At the r²SCAN level, an O atom (bonded to 2 Ga and 2 Zn; to 1 In, 2 Ga and 1 Zn without the defect; 3.34 Å from the defect) at an O vacancy with one H 2.7 Å away (charge -1; as H on metal; the missing O was bonded to 1 In, 1 Ga and 1 Zn; the metals nearest to the vacant site are Zn at 1.8 Å, In at 1.8 Å, In at 2.8 Å, In at 2.9 Å and Ga at 3.1 Å) in amorphous In-Ga-Zn oxide (In:Ga:Zn = 4:2:3) (remark: such values missed their lab check; a learned potential made the glass; metals trap two of the electrons, and in HSE06 such forms are almost never as stable as charge +1) shows an electric quadrupole coupling constant C_Q of the O-17 nucleus of -2.43 MHz and an electric field gradient asymmetry parameter of 0.45.

At the r2SCAN molecular dynamics level, the recoil ejection of O from the surface of uncovered amorphous HfO$_2$ surface (kick along the outward normal to the O atom, which has 3 O-Hf bonds to the surface and lies 1.21 Å below the highest atom, 1.19 nm² cell at 0 K, one trajectory after a recoil of 11.13 eV) (remark: a learned potential made the glass) shows a magnetization integrated over the atomic spheres of the O at 4.74 fs of 0.00 Bohr magnetons, a magnetization integrated over the atomic spheres of the O at 10.08 fs of 0.00 Bohr magnetons, a magnetization integrated over the atomic spheres of the O at 15.48 fs of 0.00 Bohr magnetons, a magnetization integrated over the atomic spheres of the O at 23.62 fs of 0.77 Bohr magnetons, a magnetization integrated over the atomic spheres of the O at 34.92 fs of 1.18 Bohr magnetons and a magnetization integrated over the atomic spheres of the O at 45.81 fs of 1.25 Bohr magnetons.

According to r2SCAN ΔSCF on r2SCAN+rVV10 geometries, an N atom (in C2H8NSi; bonded to 2 C and Si, and to Al of the surface) of reacted SiH3(NMe2) (split into C2H8NSi (on Al and N) and H (on Al)) on clean AlN(10-10) (coverage 1.08 per nm²) (remark: not checked against measurements; other products may be lower) has a core-level N 1s binding-energy shift (relative to N bonded to 2 C and Si in gaseous SiH3(NMe2)) of 0.49 eV, an initial-state part of the N 1s shift (relative to N bonded to 2 C and Si in gaseous SiH3(NMe2)) of 1.99 eV and a final-state (screening) part of the N 1s shift (relative to N bonded to 2 C and Si in gaseous SiH3(NMe2)) of -1.50 eV.

At the ωB97M-V//ωB97X-D3(BJ) level, the gas-phase protonolysis of CpRh(butadiene) by CH$_3$SH, giving Rh(CH$_2$CHCHCH$_2$)(CH$_3$S) and CpH shows an Eckart tunneling correction factor for the highest transition state at 100 °C of 1, an Eckart tunneling correction factor for the highest transition state at 200 °C of 1, an Eckart tunneling correction factor for the highest transition state at 300 °C of 1 and an Eckart tunneling correction factor for the highest transition state at 400 °C of 1.